DFT results

Compound & Space group & System & Method & Remark & Result \\
\hline
rhombohedral BaTiO3 & R3m & interstitial Ta & r2SCAN with HSE06 band edges & a lower state may be missing; an unsure finite-size correction; the guest may have taken a host atom's site & no-phonon line energy for electron trapping by the defect in charge state +5 2.31 eV \\
cubic ordered InAs$_{0.25}$P$_{0.75}$ & P-43m, No. 215 & argon interstitial (Ar$_{\mathrm{i}}$), atomically ordered alloy & r2SCAN+rVV10 & - & nearest-neighbor Ar-In distance (charge state +2) 2.78 angstrom; nearest-neighbor Ar-In distance (charge state 0) 2.78 angstrom \\
amorphous indium-gallium oxide (1:1 In:Ga) & - & In atom (bonded to 5 O; 3.72 Å from the defect) at an O vacancy with one H 3.3 Å away (charge -1; as H on metal; the missing O was bonded to 1 In and 2 Ga; the metals nearest to the vacant site are In at 1.5 Å, Ga at 1.7 Å, Ga at 2.7 Å, Ga at 3.5 Å and In at 3.7 Å) & LAK on r2SCAN geometries & such values missed their lab check, which had only other elements; a learned potential made the glass; metals trap two of the electrons, and in HSE06 such forms are almost never as stable as charge +1 & nuclear quadrupole interaction constant C_Q(¹¹⁵In) 148 MHz \\
Ni(PF$_3$)$_4$ on a NiSi(010) surface terminated by both Ni and Si atoms (indexed with b < a < c) & - & - & detailed balance with unit sticking on rev-vdW-DF2 & this method missed its lab check on binding energies; the surface itself rearranges & common logarithm of the desorption rate coefficient k$_{des}$ in s⁻¹ at 200 °C 12.7; common logarithm of the desorption rate coefficient k$_{des}$ in s⁻¹ at 300 °C 13.4; common logarithm of the desorption rate coefficient k$_{des}$ in s⁻¹ at 400 °C 13.8 \\
oxygen vacancy in amorphous indium–gallium oxide (In:Ga atomic ratio 1:5) & - & site average & HSE & a learned potential made the glass; not checked against measurements & minimum one-hop energy barrier for vacancy migration, charge +2 0.78 eV \\
NH$_2$/NH-terminated β-Si$_3$N$_4$(0001) (6.0 NH$_2$/nm², 6.0 NH/nm²) & - & etch step (*N)2(*NH)Si(SH) + HF(g) + H2O(g) → (*N)2SiF(SH) + *NH2 + H2O(g) (HF breaking the Si-N back bond (to *NH), with H2O as the proton's relay), simulation box with 1.50 nm² in-plane area & r2SCAN+rVV10 & not checked against measurements; the path runs on past a lower adduct & energy of the separated products relative to the separated reactants 1.31 eV; ΔE$_{rxn}$ from isolated reactants to adsorbed products (before desorption) 0.68 eV; desorption energy of the gas-phase product 0.62 eV \\
SiF$_2$I* → SiFI* + F* on the Si-terminated Mo$_5$Si$_3$(110) surface & - & - & rev-vdW-DF2 & this method missed its lab check & forward activation barrier from the adsorbed reactant 0.60 eV \\
gas-phase dissociation AsH(OiPr)2 → AsH(OiPr) + OiPr & - & - & PBE0-D3(BJ)//ωB97X-D3(BJ) & not checked against measurements & dissociation energy at 0 K 2.99 eV \\
hexagonal titanium diboride (TiB$_2$) & P6/mmm, No. 191 & substitutional iron impurity at the boron site (Fe$_{\mathrm{B}}$) & RPBE on r2SCAN geometries & - & Fe magnetic moment 0 Bohr magnetons \\
amorphous indium-zinc oxide (1:3 In:Zn) & - & O atom (bonded to 3 In and 1 Zn at 2.13 to 2.28 Å), quenched structure 5, no defects & HSE06 on r2SCAN geometries & such values missed their lab check; a learned potential made the glass & ¹⁷O C_Q -2.96 MHz \\
wurtzite gallium(III) nitride & - & substitutional lithium impurity at the gallium site adjacent to a substitutional aluminum impurity at the gallium site (Li$_{\mathrm{Ga}}$–Al$_{\mathrm{Ga}}$), charge -1, spin 1/2, about C1 symmetry, nucleus: Ga with 4 N at 1.93 to 1.96 Å, 1.94 Å from the atom with the most spin, the lower in isotropic coupling's size of 2 such & PBEsol on HSE06 geometries & - & nuclear quadrupole coupling constant (NQCC) of gallium-69 13.7 MHz; atomic spin population (Voronoi partitioning) -0.002 electrons \\
bixbyite indium sesquioxide & - & substitutional zinc impurity at the indium site adjacent to a substitutional silicon impurity at the indium site (Zn$_{\mathrm{In}}$–Si$_{\mathrm{In}}$), lowest-energy configuration for each charge state & HSE & not checked against measurements & P$_{min}$ (q = 0), lowest principal value of the elastic dipole tensor P$_{ij}$ (P > 0 for expansion) -16.3 eV; intermediate principal elastic dipole component, charge 0 (sign convention: positive = expansive) -11.5 eV; maximum eigenvalue of the elastic dipole tensor P$_{ij}$ for q = 0 (positive = expansive) -8.2 eV \\
CH adsorbed on Si-terminated tetragonal WSi2(112) precovered with 14.5 Si per nm² & - & 1.24 nm² cell & r2SCAN+rVV10//rev-vdW-DF2 & the same calculation in rev-vdW-DF2 missed its lab check on clean surfaces; the surface itself rearranges; the search may have missed a lower arrangement of the layer & change in adsorption energy relative to the clean surface (positive = weaker binding) -0.43 eV \\
O-vacancy center plus extra F in the near-interface region of the Si$_4$O$_5$N$_2$/Si(001) structure & - & 1.5 Å deep in a-Si$_4$O$_5$N$_2$, measured from interface 1 & HSE & one site in one model; the passivant doesn't stay bonded at the defect & total spin magnetisation in charge state -1 0.00 Bohr magnetons; d(F–Si), shortest bond of the F atom, q = -1 1.706 angstrom; IAO-based partial atomic charge on F at total charge -1 -0.57 e \\
hydroxylated hexagonal La2O3(0001), with 10.0 OH per nm² & - & Cl atom (in Cl5Si2; bonded to Si) of the adsorbed product of the step O-H* + Si2Cl6 → O-Si(SiCl3)Cl2* + HCl (SiCl3 = trichlorosilyl), coverage 0.83 per nm² & r2SCAN on r2SCAN+rVV10 geometries & one of several forms of this termination; the surface is metastable, as it has a lower form; the product may have lower forms & atoms-in-molecules (AIM) charge on Cl in the ground state -0.74 e \\
gas-phase reaction WOF$_4$ + HBr → WOBrF$_3$ + HF & - & - & ωB97M-V//ωB97X-D3(BJ) & - & Eckart tunneling correction factor for the highest transition state at 100 °C 1.1; Eckart tunneling correction factor for the highest transition state at 200 °C 1.1; Eckart tunneling correction factor for the highest transition state at 300 °C 1.1; Eckart tunneling correction factor for the highest transition state at 400 °C 1 \\
an α-In2Se3-type monolayer of In2S3 & - & at +4% biaxial strain, in a form with sixfold metals and the middle anion off-centre, on the polar form's lattice & DFT-LDA & not checked against measurements & energy relative to the polar phase 60.05 meV per 5-atom cell \\
Si3N4 on the polar faces of GaN & - & Ga atom (bonded to 3 N at 1.95 to 1.99 Å and 1 Ga at 2.84 Å; 1.9 Å from the defect's centre; 6.0 Å into the GaN from the interface at the Ga face (0001) of GaN) at an N vacancy (charge 0; spin moment 1 μB; 6.0 Å into the GaN from the interface at the N face (000-1) of GaN) in a stack & r2SCAN ΔSCF on HSE06 geometries & atoms' shifts narrowly missed their lab check; one small model of the interface; the mean of any spin-split line & Ga 2p binding energy shift referenced to the average in the interior of defect-free GaN -0.28 eV \\
reaction Ru(tmm)(CO)3* → Ru(tmm)(CO)2* + CO* on Al-terminated RuAl(100) precovered with 6.2 CH3 per nm² & - & 1.61 nm² cell, tmm: trimethylenemethane & harmonic transition-state theory on RPBE//rev-vdW-DF2 & DFT didn't follow the whole path; may be too fast, as any rise to the separated fragments isn't counted; the reactant is unbound in this method, so this means little & log10(k$_f$/s⁻¹) at 200 °C -25.1; log10(k$_f$/s⁻¹) at 300 °C -18.9; log10(k$_f$/s⁻¹) at 400 °C -14.5 \\
gas-phase dissociative electron attachment e⁻ + P(NHMe)3 → P(NHMe)2 + NHMe⁻ & - & - & r2SCAN-D4//ωB97X-D3(BJ) & not checked against measurements & reaction threshold energy from thermochemistry at 0 K 2.71 eV \\
aqueous cleavage of the Si-O bond of SiF-O at a corner of the cube Si8O12, whose other corners bear H (a cluster model of SiO2) by water & - & +3 explicit H2O, pure H2O, associative & r2SCAN-D4/SMD//B3LYP-D4 & this method missed its lab check; the change with temperature is unreliable & log10 k (Eyring, per bond, k in s⁻¹, 80 °C, pure water) 3.0 \\
amorphous In-Ga-Zn oxide (In:Ga:Zn = 1:3:6) & - & Zn atom (bonded to 4 O; 3.75 Å from the defect) at an O vacancy with one H 4.2 Å away (charge -1; as H on metal; the missing O was bonded to 1 Ga and 3 Zn; the metals nearest to the vacant site are Zn at 1.4 Å, Zn at 1.4 Å, Zn at 1.6 Å, Zn at 3.4 Å and Zn at 3.4 Å) & LAK on r2SCAN geometries & such values missed their lab check; a learned potential made the glass; metals trap two of the electrons, and in HSE06 such forms are almost never as stable as charge +1 & ⁶⁷Zn quadrupole coupling constant (C_Q) 21.9 MHz \\
clean (110) surface of tungsten & - & surface W atom (bonded to 10 W, and to C of the adsorbate; level with the adsorbate-free surface's top heavy atom; one of 2 alike) beside the adsorbed product of the step AlMe2* → AlMe* + Me* (earlier: AlMe3 monomer dissociates at its bond to Me), θ = 0.88 nm⁻² & PBEsol ΔSCF on r2SCAN+rVV10 geometries & its lab check passed, but had no case like this; the product may have lower forms & W 4f7/2 core-level binding energy relative to E$_F$ (calibrated against one experimental peak) 31.20 eV; W 4f7/2 binding energy shift relative to the substrate peak -0.19 eV \\
reaction Ti(CH3)(Cp)* → Ti(Cp)* + CH3* on Si/Ti-terminated Ti5Si3(0001) & - & - & RPBE//rev-vdW-DF2 & this method puts whole depositions too far uphill; the program warned about an electronic state & reaction energy for separately adsorbed reactants and products -1.29 eV \\